Computed values

DFT-PBE run on cubic Li-Mg-Ag compound LiMg2Ag (space group No. 225) finished: computed Eg = 0.0 eV
r2SCANh run on TlBi2O4Br (space group P4/mmm) finished: computed Eg = 2.4 eV
r2SCAN+D4 run on orthorhombic AlAsO3 (aluminum arsenite) (space group No. 62) finished: density ρ = 5.10 g/cm^3, energy above the convex hull of competing phases = 227 meV per atom
r2SCAN+U run on monoclinic NiFeO5As (space group No. 15) finished: net magnetization = 0.0 Bohr magnetons per atom